Calculated properties

| Compound | Symmetry | Case | Method | Remark | Result |
|---|---|---|---|---|---|
| amorphous SiO₂ with an OH coverage of 4.1 nm⁻² | - | etch step (*O)3SiF + HF(g) + H2O(g) → (*O)2SiF2 + *OH + H2O(g) (HF breaking the Si-O back bond, with H2O as the proton's relay), site with one Si atom initially bonded to one F (1.58 Å) and three O (1.60, 1.61, 1.63 Å), 1.45 nm² surface cell | HSE06-D3(BJ)//r2SCAN+rVV10 | r2SCAN+rVV10 missed its lab check on barriers; one patch of a glass that a learned potential made; one site of one small amorphous model; the reference surface relaxed to a lower form; the surface is metastable, as it has a lower form | activation barrier (from the adsorbed state) 0.91 eV; transition-state energy (relative to the separated reactants) -0.21 eV; reverse barrier (from the adsorbed products) 1.75 eV |
| wurtzite-type ZnO with magnesium substituted on 50% of the cation sites | - | biaxially strained (0%) (0001) film, single Zn₂₄Mg₂₄O₄₈ SQS, coherent polarization reversal through the layered hexagonal phase | r2SCAN+rVV10 | - | volume per cation site (at the transition state) 20.93 Å³; c/a ratio (at the transition state) 1.412; calculated band gap (at the transition state) 2.8 eV |
| TiO₂/HfO₂ superlattice (rutile phase, (101) stacking) | - | 2/1 cation-layer sequence, stress-free, sp. gr. P21/c, ideal rutile axis convention | DFT-PBEsol | the same calculation in PBEsol on the r2SCAN+rVV10 structure missed its lab check; the rutile cell can't hold a distortion that may lower it | optical permittivity along a 6.14; optical permittivity along b 6.30; optical permittivity along c 7.15 |
| a-Ga-Zn-O (cation ratio Ga:Zn = 1:1) | - | O atom (bonded to 2 Ga and 1 Zn; 3.09 Å from the defect) at an O vacancy (charge 0; the missing O was bonded to 2 Ga and 1 Zn; nearest metals Zn at 1.6 Å, Ga at 1.6 Å, Ga at 2.7 Å, Zn at 3.7 Å and Ga at 3.7 Å) | DFT-r2SCAN | not checked against measurements; a learned potential made the glass; with the core hole its sign may differ | initial-state O 1s binding-energy shift (relative to its element's mean in the defect-free film) 0.16 eV; initial-state O 1s binding-energy shift (relative to the same atom without the defect) 0.05 eV |
| Ni1 Si2 | Fm3̄m, No. 225 | substrate-free layer, 0.62 nm thick, parallel to the (111) plane, 6-atomic-layer slab, Si-terminated on both sides, unrelaxed spacing of 0.78 Å to the subsurface Ni layer, ordered O adlayer of 8 atoms/nm² on the top surface | PBEsol on rescaled r2SCAN geometries | this method missed its lab check on elements' work functions | work function (mean of the top and bottom faces) 5.37 eV |
| low-density non-crystalline InGaZnO₄ (mass density 4.75 g/cm³) | - | Zn atom (with a share of the trapped electrons; neighbours O at 1.96, 2.05 and 2.05 Å; nearest metal In at 2.70 Å; 3.64 Å from the defect) at interstitial H (charge -1; as a hydroxyl; nearest metals Zn at 2.5 Å, In at 2.9 Å, Ga at 3.3 Å, Ga at 3.4 Å and Zn at 3.6 Å) | DFT-r2SCAN | a learned potential made the glass; it may ionize in a larger cell; metals trap two of the electrons, and in HSE06 such forms are almost never as stable as charge +1 | gain of s electrons in the atom's sphere (relative to the same atom without the defect) 0.05 |
| SiClF₃ adsorbate on a Ni/Si-terminated NiSi(010) slab (bulk axes b < a < c) | - | - | detailed balance with unit sticking on rev-vdW-DF2 | this method missed its lab check on binding energies | log10 of the desorption rate constant in s⁻¹ (200 °C) 13.5; log10 of the desorption rate constant in s⁻¹ (300 °C) 13.8; log10 of the desorption rate constant in s⁻¹ (400 °C) 13.9 |
| amorphous Si₃N₄, surface groups: 4.3 NH₂/nm² + 4.3 NH/nm² | - | MoCl5 adsorbed on a full inhibitor layer of CF3C2H4SH (bound by CF3C2H4SH + NH2* → C3H4SF3* + NH3; 3.4 per nm²), less one molecule per cell,, lateral cell area: 1.16 nm² | transition-state theory on r2SCAN+rVV10 | not checked against measurements; one patch of a glass that a learned potential made; the reference layer relaxed to a lower form; the slab has a lower form; with estimated vibrations | Arrhenius activation energy of molecular desorption (400 °C) 1.01 eV; log10 of the prefactor of molecular desorption in s⁻¹ (400 °C) 18.3; log10 of the rate constant of molecular desorption in s⁻¹ (250 °C) 8.5; log10 of the rate constant of molecular desorption in s⁻¹ (400 °C) 10.7; log10 of the rate constant of molecular desorption in s⁻¹ (550 °C) 12.1 |
| bare Cu₂O(111) surface | - | ordered monolayer of the amine C10H6F17N (R-NH2 → RNH2*, R = 1H,1H,2H,2H-perfluorodecyl), packing density 2.15 molecules/nm², 2 per supercell | rev-vdW-DF2 | this kind of calculation missed its lab check; a non-stoichiometric surface may be more stable; includes a rearrangement of the surface | monolayer thickness (from the uncoated surface's top atom to the molecules', not counting H) 8.5 Å |
| wurtzite GaN | - | vacant Ga site paired with Mn replacing Ga (VGa–MnGa), total magnetic moment 3 μB for q = -2 and 4 μB for q = -3 | HISS | - | mass-weighted displacement ΔQ between the charge states (-2/-3) 1.45 amu^½ Å; largest displacement of an atom between the charge states (-2/-3) 0.21 Å |
| hcp Ru | P6₃/mmc, No. 194 | - | r2SCAN (VASP) | not checked against measurements | ballistic conductance per area (across the (0001) plane) 1.68 ×10¹⁵ S/m²; ballistic conductance per area (across the (10-10) plane) 1.41 ×10¹⁵ S/m²; ballistic conductance per area (across the (11-20) plane) 1.47 ×10¹⁵ S/m²; ballistic conductance per area (across the (10-11) plane) 1.61 ×10¹⁵ S/m²; ballistic conductance per area (mean over all planes) 1.62 ×10¹⁵ S/m² |
| hydrolysis of the Si-O bond in Si(OH)₃-OB(OH)₂ (a borosilicate glass cluster model) by water in aqueous solution | - | neat H₂O, associative path, 3 added explicit H₂O | PBE0-D3(BJ)/SMD//B3LYP-D4 | this method missed its lab check; the change with temperature is unreliable | log10 of the Eyring rate per bond in s⁻¹ (80 °C, in pure water) 0.6; log10 of the Eyring rate per bond in s⁻¹ (160 °C, in pure water) 1.0 |
| zinc-blende SiGe | - | vacant Si site (VSi), an ordered alloy, charge -2, spin 1, about C3v symmetry, nucleus: Si with 4 Ge at 2.40 to 2.44 Å, 2.44 Å from the atom with the most spin, mean of 6 alike | DFT-HSE06 | the ground state is unsure; the isotropic part lacks core polarization | principal ²⁹Si hyperfine value (smallest in size) -11.9 MHz; principal ²⁹Si hyperfine value (middle in size) -12.8 MHz; principal ²⁹Si hyperfine value (largest in size) -21.6 MHz |
| monoclinic (P21/c) ZrO2 with Lu on 12.5% of the cation sites and Ta on 12.5% of the cation sites | - | stress-free, one quasi-random Zr24Lu4Ta4O64 cell | r2SCAN+rVV10 | - | effective coordination number of O 3.4; mean bond length of O 2.134 Å |
| unsupported (100) nanosheet comprising 6 cationic layers of m-HfO₂ (P21/c) | - | 2 HCl adsorbed on each surface per 27 Å² cell | HSE06 on r2SCAN+rVV10 geometries | not checked against measurements; sensitive to the arrangement of H | magnitude of the difference between its faces' vacuum levels 0.00 eV; change in ionisation energy from the bare film (from the bulk band edge, mean of both faces) 0.70 eV |
| Al on Ti's site in a stack of amorphous SiO2 between TiN(001) electrodes with 1.7 more O per nm² | - | in the electrode's outer plane at interface 1, at a site bonded to 5 N, 8.6×10¹³ per cm² | LAK | one site in one model; only its sign was checked against measurements | shift of the electron barrier (positive if the effective work function rises) 0.00 eV |
| clean (110) surface of molybdenum | - | surface Mo atom (bonded to 10 Mo, and to Zn of the adsorbate; level with the adsorbate-free surface's top heavy atom; one of 3 alike) beside the adsorbed product of the step ZnEt2 → ZnEt* + Et*, 0.89 nm⁻² coverage | PBEsol ΔSCF on r2SCAN+rVV10 geometries | its lab check passed, but had no case like this; the product may have lower forms | core-level Mo 3d5/2 binding energy (from the Fermi level, calibrated to one measured line) 227.62 eV; core-level Mo 3d5/2 binding-energy shift (relative to the substrate's own line) -0.27 eV |
| Ga3≡N• dangling bond near the Al₂O₃/Al₀.₂₅Ga₀.₇₅N(0001) interface | - | 1.0 Å into the Al0.25Ga0.75N from interface 2, the N face, (000-1), of Al0.25Ga0.75N against Al2O3, total charge 0, reaction: N• + H2 → N-H + H | RPBE | one path at one site in one model; a doubtful saddle; no saddle lies above both ends; the start was held apart, and is no minimum; not checked against measurements | forward barrier 0.00 eV |
| an extra La atom in organosilicate glass (SiCOH) with one methyl group to three Si | - | charge +2, Fermi level at mid-gap, mean over cells' lowest sites | DFT-r2SCAN | not checked against measurements; the glass is a bond-switching model | solution energy (against bulk La) 0.04 eV; solution energy (against a free La atom) -3.89 eV |
| Al(CH₂CHCH₂)(CH₃)₂(ads) on IrAl(110) with Al/Ir termination | - | - | detailed balance with unit sticking on r2SCAN+rVV10//rev-vdW-DF2 | the same calculation in rev-vdW-DF2 missed its lab check on binding energies; some starts fell apart, so it may be short-lived | log10 of the desorption rate constant in s⁻¹ (200 °C) -13.8; log10 of the desorption rate constant in s⁻¹ (300 °C) -7.9; log10 of the desorption rate constant in s⁻¹ (400 °C) -3.8 |
| Rh(C₂H₄)₂(acac) on Rh(111) | - | acac: acetylacetonate | optB88-vdW//rev-vdW-DF2 | the same calculation in rev-vdW-DF2 missed its lab check on binding energies | harmonic free energy of adsorption at 10 Pa (200 °C) -0.95 eV; harmonic free energy of adsorption at 10 Pa (300 °C) -0.62 eV; harmonic free energy of adsorption at 10 Pa (400 °C) -0.30 eV |
| Si₃₂P₄O₇₄ supercell representing PSG with Si/P = 8 | - | reaction P=O + HF → P(F)-OH of one molecule with one P=O bond, at one 1.45 Å bond picked for a low product, with the attacked P bonded to 4 O, and the double bond's O to 1 P | r2SCAN+rVV10 | this method missed its lab check on reaction energies; the glass is a bond-switching model | reaction energy (from the free gas and the empty glass, negative if favourable) -0.48 eV |
| diamond (C) | - | interstitial Zn (Znᵢ), net charge: -1, unpaired electrons: 1, free-carrier scattering omitted | HSE06 (partly with r2SCAN force constants) + T-matrix and Boltzmann transport | the same calculation in r2SCAN missed its lab check on dopants that give free carriers; leaves out scattering by the defect's spin or reorientation; rough, as it's largely extrapolated to long waves; from a small supercell, whose images affect the defect strongly | lattice thermal conductivity at 300 K (1e21 defects/cm³) 153 W/(m K) |
| Ir | Fm3̄m, No. 225 | substrate-free layer, 1.35 nm thick, parallel to the (100) plane, thickness of 7 atomic planes | PBEsol + non-self-consistent spin-orbit coupling on rescaled r2SCAN geometries | - | density of states at the Fermi level 0.948 states/(eV atom) |
| Lu3 Pt4 | R3̄, No. 148 | r2SCAN-optimized geometry | DFT-PBEsol | - | ballistic conductance per area (across the (0001) plane) 0.325 ×10¹⁵ S/m²; ballistic conductance per area (across the (10-10) plane) 0.295 ×10¹⁵ S/m²; ballistic conductance per area (across the (11-20) plane) 0.296 ×10¹⁵ S/m²; ballistic conductance per area (across the (10-11) plane) 0.322 ×10¹⁵ S/m² |
| tetragonal HfO₂ (P42/nmc) doped with nitrogen on 3.12% of the anion sites, charge-balanced by oxygen vacancies on 1.56% of the O sites | - | lattice-matched to the (111) plane of the polar phase at +2% biaxial strain, in its own lowest-energy orientation, Hf₃₂O₆₁N₂ supercell | r2SCAN+rVV10 | the tetragonal cell is distorted, and is tetragonal only on average | effective coordination number of Hf 6.6; mean bond length of Hf 2.136 Å; effective coordination number of O 3.4; mean bond length of O 2.137 Å; effective coordination number of N 3.8; mean bond length of N 2.153 Å |
| amorphous In-Ga-Zn oxide (In:Ga:Zn = 5:1:6) | - | O atom (bonded to 1 In and 2 Zn; to 2 In and 2 Zn without the defect; 3.17 Å from the defect) at interstitial H (charge -1; as a hydroxyl; nearest metals Zn at 2.4 Å, Zn at 2.5 Å, In at 2.6 Å, In at 2.6 Å and In at 3.1 Å) | DFT-r2SCAN | such values missed their lab check; a learned potential made the glass; it may ionize in a larger cell; metals trap two of the electrons, and in HSE06 such forms are almost never as stable as charge +1; includes a lasting rearrangement of the glass | quadrupole coupling C_Q of ¹⁷O 5.42 MHz; field-gradient asymmetry η 0.65 |
| wurtzite AlN doped with Sc (25% of all cation sites), with the dopants filling adjacent c-planes in sequence | - | Al₃₆Sc₁₂N₄₈ supercell, zero stress | DFT-HSE06 | the same calculation in r2SCAN+rVV10 missed its lab check | electromechanical coupling kt² 6.7 % |
| polar dissociation of an isolated RuCl(OH) molecule to RuCl⁺ and OH⁻ by electron impact | - | - | r2SCAN-D4//ωB97X-D3(BJ) | not checked against measurements | thermochemical threshold energy at 0 K 10.40 eV |
| the Σ3 (55-1)/(117)[1-10] asymmetric tilt grain boundary in rock-salt HfN | - | - | LAK + Landauer transport | the same calculation in r2SCAN missed its lab check on pure metals' clean boundaries | specific resistance 1.96 fΩ m²; mean electron reflection probability (incident from the (55-1) grain) 69.5 %; mean electron reflection probability (incident from the (117) grain) 67.6 %; Landauer conductance per area 0.3500 ×10¹⁵ S/m² |
| Nb | Im3̄m, No. 229 | Si diffusing by the vacancy mechanism, replacing niobium, with a niobium-site vacancy as its partner | DFT-r2SCAN | not checked against measurements | migration barrier (in all three dimensions) 1.05 eV; top of the highest hop in which the guest moves (above the lowest guest-vacancy pair) 1.05 eV; solute-vacancy binding energy (positive if they attract) 0.50 eV |
| AlN(0001) with 0.75 ML NH₂ + 0.25 ML NH₃ on the surface Al atoms | - | reaction N-H* + MoOF4 → N-MoF4(OH)*, 1.00 nm² periodic slab, gas held at 10 Pa | transition-state theory on rev-vdW-DF2//r2SCAN+rVV10 | this method missed its lab check on sticking probabilities; a lower path may exist; includes a surface proton's move; other bonds change too; the polar slab has an unscreened field; with estimated vibrations | log10 of the rate constant of the reaction from the adsorbed state in s⁻¹ (250 °C) 7.2 |